DFT results

| Formula | Symmetry | Functional | Remark | Result |
|---|---|---|---|---|
| BaBe2As2 | I4/mmm | r2SCAN meta-GGA | without LO-TO splitting | highest zone-center phonon 519 cm-1 |
| tetragonal CaPd2GeSi | I4mm, no. 107 | OFR2 | - | density of states within about 0.2 eV of the Fermi level 0.520 states/eV per atom |
| tetragonal LiBTiO4 | I-4, no. 82 | DFT-LDA | - | calculated band gap 3.77 eV |
| orthorhombic HfZr2Ga3Al6 | Fmmm, no. 69 | r2SCAN meta-GGA | - | mean distance from Zr to its 12 nearest neighbours 2.918 Å |
| hexagonal YAlGe | P-62m, no. 189 | rSCAN | - | density of states within about 0.2 eV of the Fermi level 0.316 states/eV per atom |
| scheelite-type BaWO4 | I41/a | HSE06 hybrid DFT | - | volume 17.0 Å³/atom |
| orthorhombic Li2Pd3O4 | Immm, no. 71 | r2SCAN meta-GGA | - | formation energy -1.05 eV/atom |
| Li5AuO4 | C2/m | r2SCAN meta-GGA | without LO-TO splitting | highest zone-center phonon 643 cm-1 |